Simulation summary

At the DFT (PBEsol) level, randomly distributed Nb_Ru substitutional defects in hexagonal elemental ruthenium in P63/mmc, No. 194 (c = 12.0/100 per lattice site) shows a typical spacing from one niobium atom to the closest other niobium atom of 2.81 angstrom, a typical d_NN(Nb→Ru) of 2.62 angstrom and a typical spacing from one ruthenium atom to the closest other ruthenium atom of 2.61 angstrom.